Simulation summary

| formula | symmetry | method | calculated E_g [eV] |
|---|---|---|---|
| Cs4Bi2O5 | P-1 | HSE06 | 3.57 |